Formula	Space group	System	Method	Remark	Basal-plane ρ_e-ph at 300 K [micro-ohm cm]	Phonon-limited resistivity along the c axis at 300 K [micro-ohm cm]	Electron-phonon interaction constant lambda	Average distance an electron travels between collisions at 300 K [nm]
PdNiGe	P4/nmm	+1% uniaxial strain along [001]	PBEsol	-	12.16	12.68	0.124	25.59
ordered Ba2Sb0.5As0.5	P4/mmm	-	r2SCAN	-	66.86	62.43	0.285	6.072
RhPd	P-6m2	-	r2SCAN	doubtful: a missing or small moment may come from starting with too little spin, or none	24.65	21.23	0.764	2.506
AgCu2InS4	I-42m	-	r2SCAN	-	41.47	34.78	0.376	4.929